Within r2SCAN on HSE06 geometries, the (Li(i) + Y(Hf)) complex in monoclinic HfO2 (space group P2_1/c, monoclinic) (charge +1, spin 1/2, about C1 symmetry, nucleus: O with 2 Hf at 2.01 to 2.09 Å and 1 Y at 2.16 Å, 2.9 Å from the atom with the most spin) (remark: a lower, rearranged state exists; in a test radical the isotropic part was over 25% off the all-electron value) is found to have an isotropic ¹⁷O hyperfine constant A_iso of -6.89 MHz and an anisotropic ¹⁷O hyperfine coupling constant b (A∥ = a + 2b) of -6.91 MHz.
Within PBEsol on r2SCAN geometries, interstitial vanadium diffusion in N1 Ta1 (space group P-62m, hexagonal) (remark: not checked against measurements; may not be converged with the cell's size) is found to have a transition-state solution energy of V, highest saddle, vs. elemental bulk V of 8.88 eV.